Computed values

Calculations on V₃TaB₄ (space group Cm, No. 8) with r2SCAN meta-GGA yield a mean nearest-neighbour (NN) distance of tantalum for a coordination number of 7 of 2.325 Å and a mean nearest-neighbour (NN) distance of vanadium for a coordination number of 7 of 2.298 Å.
Calculations on TaNb7N12 (space group Pm) with r2SCAN meta-GGA yield a mean nearest-neighbour (NN) distance of tantalum for a coordination number of 7 of 2.143 Å and a mean nearest-neighbour (NN) distance of niobium for a coordination number of 7 of 2.180 Å.